{"formula": "ferroelectric orthorhombic hafnia", "case": "Al_Hf–N_O, charge -1, spin 1/2, on the O site with 3 Hf at a mean 2.10 Å, about C1 symmetry, nucleus: O with 3 Hf at 2.02 to 2.16 Å, 2.69 Å from the atom with the most spin", "xc": "HSE06 hybrid DFT", "remark": "the electron may be partly the host's own", "principal ¹⁷O hyperfine value (smallest in size) [MHz]": -7.72, "principal ¹⁷O hyperfine value (middle in size) [MHz]": -7.81, "principal ¹⁷O hyperfine value (largest in size) [MHz]": -28.6, "core-polarization part of the isotropic ¹⁷O hyperfine coupling [MHz]": 5.58}
{"formula": "corundum (aluminum oxide)", "case": "Ga_Al–N_O, charge +2, spin 1/2, about C1 symmetry, nucleus: O with 3 Al at 1.87 to 2.06 Å and 1 Ga at 2.01 Å, 2.54 Å from the atom with the most spin", "xc": "HSE06 hybrid DFT", "principal ¹⁷O hyperfine value (smallest in size) [MHz]": 1.32, "principal ¹⁷O hyperfine value (middle in size) [MHz]": 1.67, "principal ¹⁷O hyperfine value (largest in size) [MHz]": -24.3, "core-polarization part of the isotropic ¹⁷O hyperfine coupling [MHz]": 6.95}
{"formula": "monoclinic zirconium dioxide", "case": "point defect In_Zr, charge 0, spin 1/2, about C1 symmetry, nucleus: O with 2 Zr at 2.09 to 2.13 Å and 1 O at 2.33 Å, with the most spin", "xc": "HSE06 hybrid DFT", "remark": "a lower, rearranged state exists", "principal ¹⁷O hyperfine value (smallest in size) [MHz]": 53.4, "principal ¹⁷O hyperfine value (middle in size) [MHz]": 55.0, "principal ¹⁷O hyperfine value (largest in size) [MHz]": -249, "core-polarization part of the isotropic ¹⁷O hyperfine coupling [MHz]": 87.0}